Calculated properties

surface-bound SiH3CH3 on silicon-terminated C54-TiSi2(111) by rev-vdW-DF2 → shortest Si–Ti bond length between adsorbate and surface 3.13 Å, shortest H–Ti bond length between adsorbate and surface 1.91 Å, d(C–H) in the adsorbate 1.10 Å, d(C–Si) in the adsorbate 1.87 Å, longest Si–H bond in the adsorbed species 1.56 Å